Simulation summary

Crystal & Symmetry & Case & Theory & Remark & Result \\
\hline
rhombohedral lithium tantalate & R3c, No. 161 & LiNbO$_3$-type, equibiaxial tensile strain in the (0001) plane, relaxed along the plane normal & r2SCAN & the structure may change to another form before the highest stress; past the first instability in r2SCAN & strain energy E$_s$ at biaxial strain ε = 10.5% 125.5 meV per atom; strain energy E$_s$ at biaxial strain ε = 11% 134.0 meV per atom; strain energy E$_s$ at biaxial strain ε = 11.5% 143.4 meV per atom; strain energy E$_s$ at biaxial strain ε = 12% 152.7 meV per atom; strain energy E$_s$ at biaxial strain ε = 12.2% 157.5 meV per atom; strain energy E$_s$ at biaxial strain ε = 12.5% 162.5 meV per atom \\
trigonal Ni$_2$Al$_3$ & P$\bar{3}$m1, No. 164 & D5_13, tensile loading in the [2$\bar{1}$$\bar{1}$0] direction under uniaxial stress & r2SCAN & - & E$_{strain}$ at tensile strain ε = 15% 176.8 meV per atom \\